Simulation summary

hafnium silicate(110) [#141], film thickness 9.3 Å; PBE; valence band maximum below the vacuum level 7.89 eV
zincblende gallium nitride(110) [#216], film thickness 11.0 Å; LDA; valence band maximum below the vacuum level 6.04 eV; vs expt.: GaN (P63mc): ionisation energy = 7.5 eV (p-type; sum of electron affinity and band gap)